First-principles data

| Crystal | Method | Remark | Dissociation energy at 0 K [eV] |
|---|---|---|---|
| the gas-phase dissociation Ti(NMe2)(OH)2⁺ → Ti(NMe2)(OH) + OH⁺ | ωB97M-V//ωB97X-D3(BJ) | not checked against measurements | 11.60 |
| gas-phase reaction PF₂Cl⁻ → PFCl + F⁻ | ωB97M-V//ωB97X-D3(BJ) | not checked against measurements | 2.58 |
| gas-phase dissociation ScMe3⁺ → ScMe2 + CH3⁺ | ωB97M-V//ωB97X-D3(BJ) | not checked against measurements | 4.50 |
| reaction SbH₂Br⁺(g, rearranged) → SbH₂⁺(g) + Br(g) | ωB97M-V//ωB97X-D3(BJ) | not checked against measurements | 2.14 |